Computed values

[r2SCAN+D3(BJ)-ATM] NbW₂Mo₃ (No. 65), (010) facet, 9.5-Å-thick slab: surface energy σ = 4.49 J/m²
[hybrid DFT (HSE06)] Ga3Al2N2P3 (Cm), (010) surface, 7.1 Å film: CBM depth below vacuum = 3.49 eV
[r2SCAN+rVV10] V₅Al (No. 12), Mo dopant on a vanadium site (site 1 of 3), 1 out of 20: electronic density of states near the Fermi level (within about 0.4 eV) = 1.001 states/eV per atom
[DFT (r2SCAN)] Pb₂CdSeTe₂ (No. 44), (010) facet, 9.3-Å-thick slab: CBM depth below vacuum = 3.89 eV
[PET-OMat-S+D3(BJ) (machine-learned potential)] SrYCuSeTe₂ (No. 63): formation energy = -1.34 eV/atom
[hybrid DFT (HSE06)] Nb₅IrRh₄ (No. 123), (101) facet, 5.6-Å-thick slab: calculated VBM–CBM gap = 0.00 eV
[hybrid DFT (HSE06)] γ-tellurium dioxide, Br dopant on an O site (next to 1 Te), 1 out of 16: length of lattice vector a = 4.539 Å, lattice parameter c = 8.893 Å, avg. dopant–NN distance = 2.923 Å, relative variation of the volume per atom = 9.046 %
[DFT (r2SCAN)] SrHN (No. 107), (110) facet, 7.9-Å-thick slab: CBM depth below vacuum = 1.07 eV
[SevenNet-l3i5 (machine-learned potential)] La4YSe5 (I4/m): c44 = 11.23 GPa, VRH Poisson's ratio = 0.331, longitudinal wave speed c_L in a polycrystal = 4.222 km/s, polycrystalline transverse sound velocity = 2.123 km/s, Debye temperature (elastic) = 234.5 K
[DFT (PBEsol)] Mg₆Sn₅Bi (No. 71): bulk modulus B_0 = 49 GPa
[DFT (r2SCAN)] BiIn₂GaS₆ (No. 11), (010) facet, 3.8-Å-thick slab: CBM depth below vacuum = 3.89 eV
[DFT (r2SCAN)] RhTeCl, 2D sheet: CBM depth below vacuum = 4.37 eV